DFT results

According to hybrid DFT (HSE06), a silver substitutional on calcium in fluorite CaF2 (remark: this charge state isn't settled) has a shortest Ag–F separation, defect charge -3 of 2.77 Å and an Ag displacement from the ideal lattice site, charge state -3 of 0.99 Å.